First-principles data

Within HSE06, vanadium (V, which isn't a vacancy) on Zr's site in monoclinic ZrO2 (P21/c) (charge 0, spin 1/2, about C1 symmetry, nucleus: Zr with 7 O at 2.04 to 2.29 Å, 3.15 Å from the atom with the most spin) (remark: not checked against measurements) is found to have a ⁹¹Zr nuclear quadrupole coupling constant (NQCC) of -23.7 MHz and a nuclear quadrupole coupling asymmetry η of 0.02.
Within r2SCAN on HSE06 geometries, a substitutional scandium impurity at the hafnium site paired with a hydrogen interstitial in HfZrO4 (Pc) (polar orthorhombic phase, Hf and Zr in alternate (001) planes, charge -1, spin 1/2, about C1 symmetry, nucleus: Zr with 7 O at 2.06 to 2.30 Å, with the most spin) (remark: not checked against measurements; this charge is never the stable one) is found to have a ⁹¹Zr nuclear quadrupole coupling constant (NQCC) of 27.2 MHz.